Computed values

## CoCp2 adsorbed on bare RuAl(110), coverage 1.00 per nm², intact
r²SCAN+rVV10 results
remark: partly dissociated, with a bond stretched by over 18%; at best metastable, as a reacted form is lower in r2SCAN+rVV10
largest change in C-C bond length on adsorption: 0.097 Å